Relaxed structures from a DFT study of these cases:
- C on O's site with added H near the interface of amorphous Al2O3 on amorphous InGaZnO4
- C on O's site near the interface of amorphous Al2O3 on amorphous InGaZnO4

They can include metastable forms and reference structures, such as a clean host or a free molecule. Learned potentials proposed many of the starting structures, and made any amorphous part.

A periodic cell (Al52CGa20HIn20O157Zn20, charge +4, net moment 1 μB), relaxed in r2SCAN:
271
Lattice="11 0 0 0 11 0 0 0 25.6374" pbc="T T T"
Ga 8.28 3.711 0.295
O 7.515 9.43 0.274
O 0.26 9.874 0.29
In 2.568 3.902 0.46
Zn 6.888 0.21 0.681
Zn 3.508 0.495 0.7
O 5.644 7.162 0.707
In 9.372 9.044 1.042
Ga 5.67 5.265 1.068
In 10.887 6.095 1.055
In 3.538 7.447 1.147
O 5.789 3.199 1.164
O 8.95 5.257 1.17
O 1.359 7.644 1.211
O 3.808 5.304 1.451
O 9.076 2.611 1.591
Zn 10.965 2.848 1.602
O 3.049 2.15 1.737
O 3.269 9.838 1.73
O 0.415 0.936 1.771
Zn 1.403 9.561 1.886
O 0.974 4.428 2.088
O 5.773 0.252 2.414
Ga 5.63 2.091 2.546
O 9.678 7.477 2.542
O 8.758 10.545 2.478
O 6.378 5.559 2.857
Zn 8.397 5.872 2.963
Ga 10.332 0.259 3.069
O 4.205 7.668 3.194
Zn 8.747 2.893 3.43
Ga 2.751 2.039 3.524
O 0.354 9.662 3.559
In 4.209 9.867 3.572
Ga 1.597 4.859 3.729
O 7.041 2.169 3.774
O 4.51 2.709 3.928
Zn 4.926 4.712 3.891
O 1.054 6.579 4.038
Ga 10.706 7.877 4.015
In 7.34 10.906 4.092
In 5.997 7.333 4.309
O 10.023 1.43 4.448
O 9.425 4.409 4.425
O 2.863 0.45 4.471
O 1.559 3.128 4.502
Zn 2.884 7.134 4.533
O 5.95 9.414 4.586
O 3.195 5.162 4.722
O 7.926 6.882 4.916
Zn 1.443 10.072 5.136
O 2.967 8.914 5.264
Ga 5.876 2.516 5.41
Zn 10.771 3.208 5.393
O 6.144 4.359 5.464
O 8.657 10.002 5.517
O 10.615 8.02 5.823
O 6.76 0.987 5.915
In 8.176 5.021 5.979
O 4.997 6.866 6.162
In 9.756 0.504 6.42
Zn 3.191 0.851 6.412
In 2.755 3.93 6.506
O 4.366 2.41 6.602
In 8.633 8.213 6.629
O 0.655 10.62 6.793
O 0.785 4.665 6.863
Zn 0.213 6.487 6.865
O 9.781 2.583 6.989
In 3.928 8.363 7.06
O 1.823 2.14 7.286
Zn 5.562 5.352 7.309
O 9.211 6.287 7.423
O 4.262 10.493 7.448
In 6.496 10.786 7.537
O 1.786 7.665 7.649
O 7.3 4.27 7.758
O 6.962 8.796 7.857
Ga 0.808 9.224 8.003
O 8.565 0.328 8.18
O 4.004 4.434 8.206
In 8.11 2.451 8.449
In 0.174 3.367 8.488
O 6.133 1.63 8.592
Ga 4.541 2.612 8.561
O 10.148 8.914 8.736
Zn 1.697 0.923 8.764
Zn 8.235 5.511 9.035
O 5.982 6.128 9.194
O 4.107 8.358 9.192
O 1.955 10.047 9.275
Ga 3.852 10.299 9.337
Zn 2.301 7.344 9.52
O 10.976 1.357 9.567
O 9.33 3.849 9.585
O 3.512 1.295 9.654
In 6.296 8.148 9.742
In 9.52 10.867 10.065
O 1.489 3.392 10.151
Ga 4.827 5.101 10.2
O 5.561 10.301 10.197
O 0.558 6.727 10.329
O 8.286 7.015 10.321
Ga 10.021 7.75 10.258
O 4.981 3.277 10.361
Zn 6.169 1.181 10.541
O 8.064 1.44 10.54
O 3.291 6.178 10.718
Ga 0.584 1.927 11.295
Ga 3.599 2.393 11.384
In 1.448 5.053 11.441
O 9.681 9.2 11.36
In 8.887 2.988 11.56
O 10.424 0.599 12.03
O 5.533 5.64 11.975
Ga 4.394 7.061 12.018
O 5.78 8.339 12.007
Zn 7.582 6.32 12.095
O 5.021 1.233 12.217
O 2.128 1.355 12.188
O 10.817 3.362 12.221
Zn 5.062 10.211 12.261
O 3.061 3.887 12.366
O 8.103 4.558 12.482
Ga 10.571 9.922 12.839
O 0.854 8.564 13.238
O 0.634 5.505 13.332
Ga 2.602 9.322 13.307
O 3.365 7.546 13.371
Zn 4.408 4.604 13.479
C 2 1.294 13.614
O 7.842 1.995 13.598
O 8.088 7.392 13.624
Ga 5.975 1.78 13.719
Ga 6.645 8.409 13.869
O 1.603 10.984 13.941
H 2.994 1.498 14.023
O 5.896 3.565 13.98
Al 0.103 3.877 13.964
O 6.214 10.206 14.041
Al 7.684 3.929 14.068
O 1.094 2.192 14.169
Al 0.724 7.025 14.232
O 9.632 10.15 14.406
O 9.447 3.624 14.71
In 9.27 1.155 14.945
O 7.305 5.387 15.05
O 3.151 9.277 15.11
O 4.113 5.67 15.184
O 10.263 7.292 15.157
Al 3.649 7.514 15.306
O 5.663 7.605 15.288
O 5.291 1.375 15.417
O 1.96 6.751 15.434
Al 8.639 6.561 15.466
O 3.081 3.385 15.749
O 0.7 4.195 15.725
Al 9.878 8.961 15.722
Al 6.161 10.872 15.73
Al 1.996 10.384 15.839
Al 2.415 5.056 15.937
Al 5.748 5.741 15.89
Al 1.425 2.503 16.078
O 7.804 0.308 16.242
O 8.251 8.264 16.183
O 2.271 1.003 16.329
O 10.585 1.934 16.43
Al 4.601 2.769 16.429
O 0.424 9.648 16.352
Al 9.806 3.658 16.59
O 5.7 4.134 16.79
O 5.539 9.678 16.831
O 8.985 5.274 16.869
Al 6.65 8.221 16.968
O 8.088 2.863 17.097
O 3.832 7.611 17.233
O 6.612 6.416 17.385
Al 7.354 4.468 17.454
O 2.686 10.106 17.645
O 2.371 5.238 17.707
Al 7.866 1.23 17.781
Al 4.155 9.234 17.839
O 4.259 1.96 17.942
O 1.522 2.629 18.015
Al 0.876 9.569 18.116
Al 2.611 1.071 18.176
Al 2.658 6.845 18.341
O 10.311 3.59 18.405
O 6.462 0.568 18.623
Al 10.874 1.836 18.634
O 1.315 7.931 18.551
O 9.307 0.882 18.739
Al 1.172 4.314 18.706
O 6.847 8.518 18.726
O 10.187 9.134 18.707
O 0.878 0.243 18.794
O 0.164 5.735 19.098
Al 7.235 6.766 19.144
O 7.539 4.74 19.22
Al 9.466 5.041 19.29
O 8.964 6.809 19.352
Al 10.667 7.461 19.353
Al 5.102 1.526 19.474
O 4.547 9.305 19.607
Al 9.437 10.375 19.692
Al 6.374 9.969 19.789
O 3.31 0.874 19.886
O 3.46 6.696 19.909
O 1.979 4.18 20.334
O 5.967 6.365 20.331
O 0.45 1.951 20.413
O 5.997 2.797 20.462
O 7.952 10.267 20.548
Al 0.966 0.219 20.715
Al 4.845 7.735 20.737
Al 6.156 4.608 20.776
O 5.533 0.342 20.867
O 2.045 9.752 20.85
Al 3.746 10.458 20.943
O 9.745 4.647 20.988
Al 2.965 5.464 21.071
O 0.053 7.513 21.087
O 10.414 10.447 21.11
O 6.197 8.766 21.444
Al 1.333 2.978 21.483
O 4.402 4.586 21.662
Al 6.585 1.631 21.826
Al 0.034 5.771 21.821
Al 1.641 8.17 21.79
O 3.603 8.194 22.014
O 1.809 6.266 22.132
Al 7.575 9.611 22.146
O 8.246 2.308 22.279
O 7.174 4.834 22.307
Al 8.842 4.147 22.42
O 0.994 0.506 22.534
O 2.716 2.437 22.515
O 0.466 3.96 22.628
O 3.854 10.896 22.764
Al 4.152 3.365 22.918
Al 10.604 10.249 22.876
O 6.96 0.081 23.038
O 9.049 9.069 22.997
O 5.599 2.369 23.146
O 9.771 5.904 23.119
Al 2.472 0.836 23.315
O 0.781 8.886 23.309
Al 6.569 5.737 23.714
O 5.011 6.418 23.686
Al 9.255 7.445 23.745
Al 4.11 7.878 23.66
Al 5.322 10.796 23.759
Al 8.678 1.666 23.887
O 9.998 0.502 24.227
O 9.317 3.496 24.23
O 7.566 7.141 24.225
Al 0.108 3.891 24.307
O 5.323 9.096 24.274
O 4.058 3.468 24.696
O 2.812 8.018 24.836
O 2.14 0.485 24.979
Al 5.696 2.604 25.02
Al 1.036 8.386 25.029
O 6.697 4.591 25.118
O 7.478 1.92 25.203
O 0.994 5.125 25.178
O 10.252 7.644 25.227
Al 6.506 8.175 25.217
O 5.162 0.776 25.265
O 0.619 2.551 25.355
Al 0.439 0.705 25.51

A periodic cell (Al52CGa20HIn20O157Zn20, charge -3), relaxed in r2SCAN:
271
Lattice="11 0 0 0 11 0 0 0 25.6374" pbc="T T T"
O 7.594 9.479 0.175
O 0.308 9.912 0.185
Ga 8.293 3.759 0.299
In 2.562 3.942 0.476
O 5.702 7.166 0.601
Zn 7.037 0.26 0.741
Zn 3.586 0.538 0.703
In 9.429 9.086 1.033
O 5.841 3.221 1.142
Ga 5.688 5.283 1.058
O 8.958 5.34 1.052
In 3.578 7.513 1.068
O 1.395 7.715 1.104
In 10.95 6.14 1.186
O 3.834 5.386 1.258
O 3.087 2.209 1.626
O 9.085 2.668 1.574
Zn 10.987 2.884 1.642
O 3.343 9.792 1.56
O 0.395 0.958 1.707
Zn 1.464 9.639 1.83
O 0.948 4.462 2.142
O 5.793 0.291 2.31
O 8.752 10.645 2.365
O 9.635 7.544 2.509
Ga 5.774 2.121 2.557
O 6.389 5.533 2.821
Zn 8.435 5.821 2.941
Ga 10.335 0.298 3.054
O 4.29 7.683 3.062
Ga 2.825 2.035 3.428
Zn 8.851 2.882 3.494
O 0.363 9.723 3.453
In 4.249 9.867 3.479
O 1.034 6.711 3.653
O 7.156 2.093 3.773
O 4.577 2.687 3.873
Zn 4.98 4.707 3.973
Ga 1.306 4.866 3.958
Ga 10.714 7.97 3.969
O 2.872 0.354 4.103
In 7.36 10.93 4.112
O 9.392 4.563 4.2
O 1.575 2.996 4.315
Zn 2.865 7.104 4.263
In 6.044 7.32 4.269
O 10.076 1.474 4.434
O 6.017 9.386 4.425
O 3.179 5.173 4.533
O 7.947 6.875 4.958
Zn 1.569 10.194 5.01
O 2.93 8.836 5.087
O 8.767 10.052 5.414
Ga 5.693 2.439 5.498
O 6.178 4.236 5.491
Zn 0.116 2.961 5.654
O 10.662 8.134 5.768
O 6.563 0.901 5.905
O 0.838 4.925 5.878
In 8.322 4.961 5.943
O 5.017 6.823 6.062
In 9.752 0.557 6.438
In 2.779 4.1 6.408
O 4.116 2.363 6.569
In 8.646 8.234 6.567
O 0.808 10.771 6.7
Zn 0.276 6.539 6.757
In 3.871 8.312 6.904
O 9.684 2.671 6.977
Zn 2.706 0.95 7.064
O 1.475 2.552 7.164
Zn 5.662 5.424 7.316
O 4.125 10.431 7.25
O 9.395 6.303 7.372
O 1.735 7.682 7.598
In 6.347 10.832 7.644
O 7.406 4.431 7.758
O 7.018 8.816 7.77
Ga 0.793 9.299 7.859
O 4.02 4.541 8.032
O 8.425 0.43 8.1
In 8.06 2.559 8.483
Ga 4.405 2.725 8.536
O 6.059 1.881 8.626
O 10.108 9.056 8.632
In 0.218 3.103 8.78
Zn 8.46 5.551 8.998
O 4.169 8.358 9.008
O 3.3 1.201 9.098
O 5.954 6.16 9.177
Ga 3.872 10.265 9.156
O 1.928 9.847 9.268
Zn 2.289 7.58 9.544
O 10.859 1.212 9.624
O 9.391 3.838 9.616
In 6.308 8.188 9.671
O 5.687 10.431 9.754
In 9.318 10.893 9.947
O 1.724 3.873 9.981
Zn 1.589 0.605 10.052
Ga 10.013 7.899 10.146
Ga 4.731 5.282 10.241
O 8.353 7.069 10.229
O 4.551 3.404 10.348
O 0.535 6.948 10.397
Zn 6.08 1.252 10.578
O 8.036 1.492 10.586
O 3.215 6.342 10.712
H 2.79 9.776 11.063
Ga 2.913 2.981 11.179
O 9.82 9.378 11.324
In 9.2 2.874 11.62
In 1.306 5.341 11.566
O 2.147 1.39 11.713
O 5.499 5.834 11.877
Zn 7.472 6.287 11.922
Ga 4.2 7.592 11.911
O 6.033 8.336 11.884
C 3.361 9.38 11.893
O 10.989 3.692 12.145
O 5.229 1.396 12.305
O 8.191 4.553 12.412
O 2.846 4.175 12.548
Zn 4.772 10.534 12.578
O 10.098 1.204 12.838
Ga 0.937 1.339 13.086
Ga 9.761 8.898 13.105
Zn 4.295 5.117 13.337
O 8.311 7.723 13.261
Ga 2.124 9.25 13.322
O 3.571 7.018 13.535
O 0.504 8.256 13.527
O 0.619 5.593 13.666
Ga 6.652 8.432 13.682
Ga 5.888 2.238 13.757
O 7.73 2.278 13.898
Al 0.04 3.982 13.881
O 6.205 10.197 14.024
O 1.376 10.826 14.043
Al 7.876 4.108 14.072
O 5.859 4.066 14.151
O 1.042 2.634 14.374
O 9.465 9.94 14.581
Al 0.635 6.936 14.718
In 9.29 1.079 14.801
O 9.552 3.828 14.858
O 7.578 5.559 15.085
O 2.985 9.125 15.064
O 5.768 7.586 15.187
Al 3.696 7.436 15.3
O 5.299 1.466 15.383
O 4.154 5.662 15.574
Al 6.18 10.93 15.625
Al 5.87 5.435 15.677
O 10.2 7.203 15.695
Al 1.91 10.398 15.716
O 1.996 6.72 15.765
O 3.077 3.364 15.921
Al 9.806 8.96 16.019
Al 1.413 2.505 16.136
O 7.811 0.3 16.214
Al 2.534 5.033 16.181
Al 8.618 6.496 16.184
O 2.251 0.968 16.351
O 8.184 8.268 16.414
O 0.416 9.65 16.44
O 10.561 1.851 16.464
Al 4.585 2.704 16.49
O 0.728 4.241 16.465
Al 9.887 3.56 16.699
O 5.783 3.99 16.839
O 5.517 9.755 16.757
Al 6.459 8.156 16.87
O 8.119 2.769 17.238
O 8.972 5.096 17.253
O 6.74 6.323 17.335
O 4.01 7.678 17.317
Al 7.319 4.28 17.64
O 2.712 10.114 17.706
Al 7.908 1.119 17.775
O 2.612 5.207 17.949
Al 4.214 9.319 17.854
O 4.285 1.85 17.982
Al 0.964 9.535 18.138
Al 2.617 1 18.196
O 1.55 2.506 18.151
Al 2.788 6.883 18.35
Al 1.129 4.299 18.506
O 10.299 3.45 18.565
O 1.388 7.9 18.582
O 6.499 0.497 18.66
Al 10.896 1.763 18.713
O 6.699 8.461 18.681
O 10.212 9.054 18.668
O 9.33 0.774 18.767
O 0.867 0.165 18.882
O 0.101 5.719 18.889
Al 7.201 6.765 19.114
Al 9.46 5.001 19.232
Al 10.694 7.393 19.297
O 7.481 4.675 19.355
O 8.93 6.799 19.352
Al 5.115 1.447 19.511
O 4.559 9.33 19.642
Al 9.492 10.282 19.696
Al 6.39 9.928 19.783
O 3.328 0.814 19.946
O 3.478 6.757 19.981
O 1.845 4.248 20.319
O 5.956 6.348 20.318
O 0.434 1.877 20.514
O 5.987 2.755 20.458
O 7.994 10.13 20.514
Al 4.872 7.731 20.747
Al 0.982 0.171 20.764
Al 6.164 4.585 20.762
O 2.032 9.702 20.845
O 5.589 0.302 20.898
O 9.78 4.675 20.965
Al 2.95 5.444 21.022
O 0.105 7.426 21.024
Al 3.741 10.373 20.997
O 10.428 10.384 21.138
Al 1.314 3.008 21.456
O 6.232 8.723 21.456
O 4.379 4.535 21.593
Al 6.605 1.619 21.82
Al 0.084 5.739 21.824
Al 1.658 8.137 21.775
O 3.648 8.317 21.994
Al 7.598 9.585 22.146
O 8.264 2.314 22.239
O 1.87 6.275 22.154
O 7.184 4.835 22.284
Al 8.858 4.172 22.389
O 2.703 2.438 22.473
O 1.04 0.408 22.575
O 0.494 3.989 22.644
O 3.883 10.921 22.781
Al 4.152 3.351 22.893
Al 10.617 10.219 22.909
O 7.001 0.077 23.011
O 9.066 9.054 23.002
O 5.615 2.376 23.114
O 9.801 5.913 23.099
Al 2.498 0.859 23.324
O 0.764 8.814 23.268
O 5.025 6.435 23.503
Al 4.16 7.91 23.617
Al 6.572 5.75 23.683
Al 9.29 7.436 23.765
Al 5.368 10.822 23.764
Al 8.714 1.715 23.866
O 10.004 0.527 24.18
O 9.319 3.53 24.169
O 7.58 7.148 24.166
O 5.379 9.108 24.236
Al 0.097 3.954 24.326
O 4.058 3.47 24.654
O 2.841 8.031 24.737
O 2.181 0.573 24.985
Al 5.714 2.63 25.009
Al 1.056 8.371 25.005
O 6.687 4.592 25.055
O 5.21 0.811 25.226
O 7.511 1.948 25.164
O 0.989 5.172 25.198
O 10.274 7.654 25.22
Al 6.58 8.216 25.19
O 0.582 2.586 25.322
Al 0.465 0.751 25.495

A periodic cell (Al52CGa20HIn20O157Zn20, charge -1), relaxed in r2SCAN:
271
Lattice="11 0 0 0 11 0 0 0 25.6374" pbc="T T T"
O 7.579 9.477 0.22
O 0.292 9.915 0.229
Ga 8.301 3.754 0.306
In 2.567 3.948 0.478
Zn 6.951 0.251 0.677
Zn 3.564 0.543 0.689
O 5.714 7.181 0.658
In 9.419 9.09 1.047
Ga 5.691 5.293 1.071
O 8.962 5.331 1.094
In 3.581 7.508 1.075
O 1.393 7.715 1.133
O 5.837 3.225 1.165
In 10.945 6.143 1.18
O 3.836 5.383 1.296
O 3.079 2.212 1.632
O 9.089 2.662 1.594
Zn 10.991 2.89 1.635
O 3.352 9.802 1.577
O 0.408 0.968 1.731
Zn 1.476 9.642 1.835
O 0.925 4.47 2.177
O 5.814 0.283 2.331
O 8.796 10.602 2.443
O 9.644 7.544 2.533
Ga 5.801 2.114 2.565
O 6.389 5.542 2.855
Zn 8.444 5.814 2.961
Ga 10.369 0.298 3.079
O 4.295 7.687 3.076
Ga 2.839 2.03 3.428
Zn 8.861 2.874 3.498
O 0.397 9.723 3.48
In 4.275 9.87 3.475
O 1.052 6.715 3.7
O 7.174 2.077 3.793
O 4.594 2.673 3.879
Zn 4.982 4.689 3.973
Ga 1.324 4.868 3.969
Ga 10.735 7.979 3.972
O 2.898 0.351 4.108
In 7.383 10.919 4.119
O 9.364 4.548 4.242
Zn 2.882 7.104 4.277
In 6.043 7.315 4.267
O 1.616 2.995 4.353
O 6.037 9.379 4.427
O 10.099 1.463 4.47
O 3.191 5.17 4.545
O 7.933 6.877 4.981
Zn 1.605 10.199 5.017
O 2.954 8.837 5.099
Ga 5.693 2.417 5.506
O 6.172 4.217 5.506
O 8.764 10.058 5.467
Zn 0.111 2.949 5.66
O 10.646 8.122 5.769
O 6.575 0.886 5.913
O 0.837 4.905 5.886
In 8.29 4.966 5.958
O 5.021 6.818 6.06
In 2.771 4.042 6.379
In 9.76 0.55 6.479
O 4.115 2.322 6.566
In 8.659 8.229 6.596
Zn 0.277 6.529 6.74
O 0.803 10.751 6.687
In 3.883 8.305 6.909
O 9.683 2.644 6.99
Zn 2.71 0.93 7.101
O 1.463 2.523 7.173
Zn 5.639 5.408 7.327
O 4.131 10.415 7.259
O 9.396 6.283 7.37
O 1.733 7.675 7.577
In 6.356 10.812 7.642
O 7.408 4.422 7.769
O 7.012 8.787 7.765
Ga 0.79 9.285 7.852
O 3.996 4.513 7.988
O 8.426 0.408 8.127
In 8.061 2.548 8.499
Ga 4.406 2.72 8.537
O 6.064 1.875 8.618
O 10.098 9.035 8.591
In 0.224 3.073 8.81
Zn 8.476 5.527 9.013
O 4.173 8.339 9
O 3.323 1.177 9.102
O 5.925 6.138 9.175
O 1.929 9.828 9.245
Ga 3.886 10.24 9.174
O 10.903 1.125 9.494
Zn 2.277 7.571 9.536
O 9.398 3.812 9.619
In 6.299 8.16 9.674
O 5.721 10.402 9.724
O 1.722 3.866 9.977
In 9.333 10.919 9.983
Zn 1.617 0.58 10.065
Ga 9.998 7.895 10.121
O 8.335 7.071 10.198
O 4.545 3.413 10.332
Ga 4.715 5.286 10.278
O 0.508 6.932 10.351
Zn 6.084 1.226 10.56
O 8.041 1.498 10.576
O 3.188 6.339 10.701
H 2.747 9.752 11.037
Ga 2.919 2.991 11.192
O 9.787 9.373 11.29
In 1.294 5.341 11.563
O 2.133 1.406 11.699
In 9.141 2.881 11.693
C 3.357 9.378 11.85
O 5.475 5.887 11.885
Zn 7.46 6.327 11.942
Ga 4.195 7.585 11.915
O 6.035 8.375 11.874
O 10.954 3.701 12.135
O 5.223 1.366 12.257
O 8.163 4.597 12.402
O 2.862 4.204 12.534
Zn 4.779 10.507 12.555
O 10.096 1.172 12.784
Ga 0.924 1.356 13.079
Ga 9.764 8.92 13.095
O 8.307 7.75 13.243
Ga 2.14 9.277 13.31
Zn 4.306 5.12 13.402
O 3.563 7.045 13.539
O 0.51 8.28 13.471
O 0.602 5.616 13.627
Ga 5.895 2.213 13.704
Ga 6.651 8.453 13.693
O 7.757 2.28 13.801
Al 0.002 4.014 13.878
O 6.186 10.212 14.021
O 1.383 10.847 14.024
O 5.862 4.018 14.072
Al 7.795 4.141 14.063
O 1.012 2.662 14.349
O 9.465 9.958 14.567
Al 0.64 6.964 14.673
In 9.284 1.093 14.782
O 9.502 3.873 14.841
O 2.987 9.159 15.047
O 7.525 5.609 15.074
O 5.769 7.627 15.212
Al 3.674 7.471 15.306
O 5.303 1.496 15.353
O 4.154 5.693 15.561
O 10.203 7.232 15.643
Al 6.162 10.959 15.622
O 1.984 6.743 15.736
Al 1.912 10.43 15.71
Al 5.868 5.617 15.812
O 3.065 3.4 15.891
Al 9.815 8.985 16.013
Al 1.397 2.537 16.114
Al 8.64 6.513 16.133
O 7.801 0.316 16.197
Al 2.516 5.062 16.169
O 2.241 1.007 16.329
O 10.538 1.879 16.421
Al 4.592 2.76 16.448
O 0.705 4.27 16.432
O 8.2 8.28 16.409
O 0.419 9.676 16.426
Al 9.866 3.584 16.682
O 5.786 4.053 16.818
O 5.511 9.79 16.769
Al 6.49 8.228 16.896
O 8.109 2.78 17.226
O 8.938 5.128 17.235
O 3.974 7.709 17.309
O 6.684 6.394 17.358
Al 7.314 4.276 17.647
O 2.706 10.155 17.687
Al 7.909 1.131 17.765
O 4.295 1.905 17.948
O 2.59 5.237 17.934
Al 4.198 9.345 17.855
O 1.531 2.536 18.135
Al 0.956 9.568 18.129
Al 2.622 1.047 18.17
Al 2.77 6.909 18.356
Al 1.115 4.326 18.503
O 10.283 3.478 18.551
O 1.38 7.938 18.59
O 6.497 0.532 18.661
Al 10.891 1.79 18.727
O 6.716 8.513 18.699
O 10.2 9.08 18.652
O 9.328 0.795 18.761
O 0.863 0.189 18.887
O 0.088 5.749 18.881
Al 7.194 6.803 19.127
Al 9.45 5.033 19.233
Al 10.687 7.424 19.301
O 7.468 4.709 19.352
O 8.923 6.827 19.361
Al 5.117 1.499 19.487
O 4.551 9.361 19.646
Al 9.482 10.301 19.692
Al 6.385 9.972 19.791
O 3.339 0.869 19.913
O 3.47 6.776 19.979
O 1.838 4.27 20.32
O 5.955 6.389 20.341
O 0.426 1.897 20.518
O 5.982 2.794 20.464
O 7.987 10.171 20.529
Al 0.967 0.187 20.766
Al 6.159 4.622 20.772
Al 4.855 7.766 20.752
O 5.578 0.346 20.898
O 2.053 9.744 20.872
O 9.773 4.703 20.966
Al 2.941 5.468 21.028
O 0.107 7.454 21.029
Al 3.749 10.449 20.972
O 10.425 10.383 21.136
Al 1.308 3.029 21.457
O 6.209 8.766 21.478
O 4.374 4.572 21.616
Al 6.597 1.655 21.82
Al 0.077 5.762 21.825
Al 1.667 8.156 21.783
O 3.63 8.28 22.02
O 1.854 6.281 22.167
Al 7.593 9.61 22.152
O 8.262 2.335 22.253
O 7.184 4.852 22.301
Al 8.862 4.186 22.393
O 2.695 2.454 22.485
O 1.012 0.433 22.584
O 0.47 3.99 22.649
O 3.873 10.938 22.777
Al 4.144 3.373 22.9
Al 10.608 10.228 22.908
O 6.997 0.1 23.028
O 9.057 9.069 23.018
O 5.612 2.401 23.128
O 9.805 5.925 23.117
Al 2.48 0.868 23.322
O 0.759 8.83 23.289
O 5.028 6.438 23.605
Al 4.152 7.911 23.638
Al 6.58 5.756 23.706
Al 9.289 7.45 23.772
Al 5.356 10.827 23.752
Al 8.698 1.712 23.873
O 9.993 0.529 24.209
O 9.313 3.536 24.201
O 7.586 7.154 24.198
Al 0.094 3.955 24.331
O 5.367 9.121 24.262
O 4.056 3.48 24.671
O 2.835 8.043 24.769
O 2.163 0.559 24.985
Al 5.711 2.648 25.015
Al 1.051 8.382 25.02
O 6.694 4.601 25.091
O 5.201 0.815 25.232
O 7.501 1.955 25.183
O 0.989 5.165 25.221
O 10.265 7.661 25.245
Al 6.567 8.215 25.204
O 0.588 2.591 25.339
Al 0.45 0.753 25.501
